Simulation summary

r2SCAN+D3(BJ) gives Hf3SSe5 [P3m1] (at 2 GPa) a lowest optical phonon frequency at Γ (imaginary shown as negative) of 23.65 cm^-1.
HSE predicts that PdV5 [Cmmm, no. 65] (-2.25% strain applied along the [001] axis) has a lowest optical phonon frequency at Γ (imaginary shown as negative) of 147.2 cm^-1.
HISS predicts that ZnCrF6 [R-3] (-1.2% uniaxial strain along [0001]) has a computed bandgap of 4.50 eV.
GGA-PBEsol gives MgLiRbS2 [I-4m2, no. 119] an E_f of -1.38 eV per atom.
HISS gives AlCuCoIr [F-43m, no. 216] a total magnetic moment per atom of 0.40 μB per atom.
r²SCAN predicts that In4Sr3BaN4 [I4mm, no. 107] has a mass per unit volume of 5.850 g/cm³, an average nearest-neighbor distance of 2.249 angstrom, a cell parameter a of 5.576 angstrom, a cell parameter along the c axis of 16.72 angstrom, an average distance from Sr to its 5 nearest neighbors of 2.754 angstrom and an average distance from Ba to its 5 nearest neighbors of 2.764 angstrom.
r²SCAN gives CuZrMg [P4/nmm, no. 129] a basal-plane ρe-ph at 300 K of 13.03 μΩ·cm, a c-axis electron-phonon resistivity at 300 K of 19.38 μΩ·cm, a dimensionless electron–phonon coupling λel-ph of 0.280 and a conduction-electron mean free path at 300 K of 12.12 nm.
LDA predicts that Hf3TaC4 [Pm-3m, no. 221] (remark: doubtful: it includes the strain energy of another functional's geometry) has an E_f of -1.00 eV per atom.
r²SCAN gives PdTi2N [R-3m, no. 166] a V/N of 12.7 Å³/atom.
r²SCAN gives Hf3NbBi2P2 [P3m1] a lowest optical phonon frequency at Γ (imaginary shown as negative) of 70.73 cm^-1.
HSE06+BSE predicts that SiS2-type beryllium bromide has a binding energy Eb of the lowest-energy direct exciton of 0.675 eV and an index of refraction n at a wavelength of 589 nm accounting for electron-hole attraction of 1.929.
AM05 predicts that Au2MgBa [R-3m, no. 166] (remark: without LO-TO splitting) has a highest optical phonon frequency at Γ of 267 cm^-1.
r2SCAN+D3(BJ) gives GaInZn4O7 [P63/mmc, no. 194] (-2.4% isotropic strain within the (11-20) plane) a computed minimum direct energy gap of 1.560 eV.
PBE0 predicts that InCuBeSe3 [Cm, no. 8] (lattice fixed to that of BeCuGaSe3) has a computed bandgap of 2.35 eV.
GGA-PBEsol predicts that GaNi9Ge2 [P-3m1, no. 164] has an incompressibility of 215 GPa.
LDA gives PtLa2S [R-3m, no. 166] an average DOS within approximately ±0.2 eV of the Fermi level of 0.727 states/eV per atom and a Fermi-surface average of vF of 2.761 10⁵ m/s.
vdW-DF3-opt2 predicts that HfZrMoCu [P4mm] has a V/N of 17.4 Å³/atom.
HSE predicts that HgPtF6 [R-3, no. 148] has a computed bandgap of 3.85 eV.
SOGGA gives PtNiGeSi [Pmm2] (at 5 GPa) a V/N of 13.1 Å³/atom.
HSE gives ZnInAlSeTe3 [P1] a computed bandgap of 2.10 eV.
r2SCAN+rVV10 gives MoSc2B6 [P6/mmm, no. 191] an average DOS within approximately ±0.2 eV of the Fermi level of 0.146 states/eV per atom.
HSE12s gives Ni2Pt7 [P-31m, no. 162] a computed bandgap of 0.00 eV.
r2SCAN+rVV10 predicts that SrSiO3 [Pm-3m] (+1.5% uniaxial strain along [110]) has an energy relative to the unstrained structure of 2.838 meV/atom and a uniaxial stress (+ tensile, − compressive) of 5.998 GPa.
r²SCAN predicts that Cd3BeSe4 [R3m, no. 160] has a V/N of 25.9 Å³/atom.
BEEF-vdW predicts that InTlCuAgSe4 [I-4, no. 82] has a V/N of 28.6 Å³/atom.
OFR2 gives Ba2PtI [P21/m] an average DOS within approximately ±0.4 eV of the Fermi level of 0.512 states/eV per atom.
r²SCAN predicts that Zn2Pt3W [P4/mmm, no. 123] has a V/N of 14.6 Å³/atom.
mBEEF predicts that SrAu5Zn [I-4m2] has a V/N of 19.3 Å³/atom.
HSE12s gives SnSi4C [Cm] an average DOS within approximately ±0.4 eV of the Fermi level of 0.163 states/eV per atom.
r²SCAN predicts that MgZnSSe [R3m] (+1.5% biaxial strain in the (10-10) plane) (remark: without LO-TO splitting) has a highest optical phonon frequency at Γ of 378 cm^-1.
HSE12 predicts that HfTiSSe3 [P3m1, no. 156] (1.5 GPa) (remark: doubtful) has a computed minimum direct energy gap of 0.980 eV.
GGA-PBEsol gives NbTa2K3O9 [P-3m1, no. 164] an elastic constant C33 of 328.8 GPa, an elastic constant C44 of 153.4 GPa, a Poisson's ratio νH in the Hill approximation of 0.239, a vL (polycrystal) of 7.645 km s⁻¹, a vt (polycrystal) of 4.478 km s⁻¹ and a θD from the mean sound velocity of 634.1 K.